DFT results

| formula | case | functional | remark | adiabatic ionization potential [eV] |
|---|---|---|---|---|
| gaseous SbCl(OiPr) | name: chloro(isopropoxo)antimony | ωB97M-V//ωB97X-D3(BJ) | not checked against measurements | 7.46 |